Calculated properties

Q: What does PBEsol give for calcium nickel silicide (CaNi3Si2) (P6/mmm, No. 191)?
A: The formation energy is -0.65 eV atom⁻¹.

Q: What does HSE06 give for NbCu3Al8 intermetallic (C222, No. 21) (at 12 GPa)?
A: The density of states within about 0.4 eV of the Fermi energy is 0.224 states/eV per atom.

Q: What does r²SCAN give for cadmium mercury selenide (Cd4HgSe5) (I4/mmm, No. 139)?
A: The density of states within about 0.2 eV of the Fermi energy is 0.254 states/eV per atom.

Q: What does optB88-vdW give for indium bismuth selenide (InBi2Se4) (R-3m, No. 166)?
A: The density of states within about 0.2 eV of the Fermi energy is 0.612 states/eV per atom, the G_Hill is 15.62 GPa, the Hill Young's modulus E_H is 41.13 GPa, the single-crystal elastic constant C11 is 66.06 GPa, the single-crystal elastic constant C12 is 29.01 GPa and the single-crystal elastic constant C13 is 27.78 GPa.